formula  symmetry  case  theory  remark  activation energy of diffusion at a fixed vacancy concentration [eV]
TiAlN2  I41/amd  vacancy-assisted gold migration, ordered alloy, substitutional on the N site, paired with a N vacancy  optB86b-vdW on r2SCAN geometries  the same calculation in r2SCAN missed its lab check  2.48